HSE06 hybrid DFT run on NbWS4 (niobium tungsten sulfide) in P2/m finished: DOS within ~0.2 eV of EF = 0.406 states/eV per atom
evGW@r²SCAN run on AuC2N3 in Cmcm, (001)-plane biaxial strain: +1.2% finished: calculated band gap = 4.8 eV
HSE06 hybrid DFT run on Ag2LaYSe4 (silver lanthanum yttrium selenide) in P2/m, with the lattice vectors of Na2LaYSe4 finished: calculated band gap = 2.5 eV
r2SCAN meta-GGA run on Y2ScInN4 in Pmmm finished: calculated band gap = 1.1 eV
RPA@PBEsol run on L12 Co3Ti (remark: doubtful: it includes the strain energy of another functional's geometry) finished: E_f = -0.2 eV/atom
r2SCAN meta-GGA run on NiAg5 in Cmmm, +1.5% biaxial strain in the (001) plane finished: distance from Ag to its farthest first-shell neighbor = 3.004 Å, εzz (z normal to the (001) plane) = -2.316 %
GGA-PBEsol run on AgAlSnS4 (silver aluminum tin sulfide) in I-4, with the lattice vectors of AgAlSnSe4 finished: lowest optical phonon frequency at Γ (imaginary shown as negative) = 57.22 cm^-1, ⟨ε∞⟩ = 6.443, static refractive index n(0) averaged over directions = 2.538
AM05 run on intermetallic Zr2VGa3 in R-3m (remark: doubtful: it includes the strain energy of another functional's geometry) finished: E_f = -0.5 eV/atom